Calculated properties

Sn₂GeSi₅ (R3m), neutral Sn antisite on the Ge site, 32-site supercell, all Δμ = 0 relative to the elemental phases by r²SCAN → energy of formation 0.25 eV
ZnCdTe₂ (R3m), neutral missing Te atom (next to 3 Cd and 1 Zn), 28-site supercell, all Δμ = 0 relative to the elemental phases by PET-MAD-S 1.6 (machine-learned potential) → energy of formation 2.31 eV
Pb2ZrTiO6 (Amm2), neutral Pb vacancy, 30-atom cell, from the pure elements by GGA-PBEsol → energy of formation 3.86 eV
CsCl-type ZnTi, neutral missing Zn atom, Zn-rich limit, 32-atom supercell by GGA-PBEsol → energy of formation 2.00 eV